Within PET-MAD-S 1.6 (machine-learned potential), AlGa3NPAs2 (Cm) is found to have an energy of formation of -0.4 eV per atom.
SrCaWO5 (P1) was studied in DFT-PBEsol, where its energy of formation equals -2.8 eV per atom.
CaRuNiGa2 (I-4m2) was studied in DFT (LDA) (remark: doubtful: it includes the strain energy of another functional's geometry), where its energy of formation equals -0.4 eV per atom.
Ca2Rh (I4/mcm) was studied in SOGGA (remark: doubtful: it includes the strain energy of another functional's geometry), where its energy of formation equals -0.2 eV per atom.
ordered Mg0.25Cd0.75S0.75Se0.25 (P3m1) was studied in MACE-MPA-0 (machine-learned potential), where its energy of formation equals -0.8 eV per atom.
Within SOGGA, ordered LuTe0.5Se0.25S0.25 (P2/m) is found to have an energy of formation of -1.5 eV per atom.
SrAuAs (I4_1md) was studied in DFT (LDA) (remark: doubtful: it includes the strain energy of another functional's geometry), where its energy of formation equals -0.9 eV per atom.
Pt6Al8Si (R-3) was studied in DFT (LDA) (remark: doubtful: it includes the strain energy of another functional's geometry), where its energy of formation equals -1.0 eV per atom.
Sc2Ti2Sn2O (I4/mmm) was studied in DFT (LDA) (remark: doubtful: it includes the strain energy of another functional's geometry), where its energy of formation equals -1.3 eV per atom.
Within PET-MAD-S 1.6+D3(BJ) (machine-learned potential), a sheet of NbS2F2 (P-1) (1 layer) is found to have an energy of formation of -2.1 eV per atom.
Within r2SCAN+SOC, Ir3RhAl4 (I4/mmm) (remark: doubtful: it includes the strain energy of another functional's geometry) is found to have an energy of formation of -1.0 eV per atom.
Within mBEEF, GeSi5 (P21/m) (remark: doubtful: it includes the strain energy of another functional's geometry) is found to have an energy of formation of 0.0 eV per atom.